Calculated properties

[HSE06 (relaxed in HSE06)] V_O filled by two H in low-density amorphous InGaZnO4 (mass density 5.53 g/cm³) (remark: a learned potential made the glass; not checked against measurements): standard deviation across sites of the lowest single-step barrier for H2 formation from two metal-bound H atoms in charge state 0 = 0.34 eV, site-to-site standard deviation of the lowest single-hop barrier from two metal-bound H atoms to one metal-bound H and a hydroxyl group in charge state 0 = 0.67 eV